Formula & Symmetry & Method & C33 [GPa] & C44 [GPa] & ν$_{VRH}$ & Longitudinal sound speed in the polycrystalline material [km s⁻¹] & Transverse acoustic velocity v$_{T}$ in polycrystalline form [km s⁻¹] & Θ$_{D}$ (elastic) [K] \\
\hline
BaAgAl$_{3}$ & I4mm & GGA-PBEsol & 88.48 & 45.28 & 0.258 & 4.721 & 2.698 & 314.9 \\